Calculated properties

crystal; system; method; remark; result
m-ZrO2; substitutional arsenic on the oxygen site, oxygen site having 3 zirconium neighbours, mean distance 2.09 Å, excess of spin-up over spin-down worth 1 μB at charge 0 and 0 μB at charge -1; HISS; "it has rearranged away from the named sites; one charge is never the lowest (negative U); such values missed their lab check"; full width at half maximum of the emission band at 0 K for electron capture at charge 0 0.51 eV
alpha-Al2O3; complex formed by substitutional carbon on the oxygen site and a hydrogen interstitial, spin magnetic moments of 1 and 0 μB in charge states +2 and +1, respectively, metastable in charge state +2; HISS; "one charge is never the lowest (negative U); such values missed their lab check"; full width at half maximum of the emission band at 0 K for electron capture at charge +2 0.92 eV
aluminum nitride AlN; complex formed by substitutional hafnium on the aluminum site and a vacant nitrogen site, net magnetization 1 μB (q = -1), 0 μB (q = -2); HISS; such values missed their lab check; emission linewidth at 0 K for hole capture by the -2 charge state 0.52 eV
β-Si3N4; complex formed by silicon on the nitrogen site and a hydrogen interstitial, at the N site with 3 Si neighbors (average distance 1.74 Å), spin moment 1 μB in the -1 charge state and 0 μB in the -2 charge state, with the -2 charge state in a metastable structure; DFT (r2SCAN); "one charge is never the lowest (negative U); the pair isn't bound at some charges; such values missed their lab check"; emission linewidth at 0 K for hole capture by the -2 charge state 0.53 eV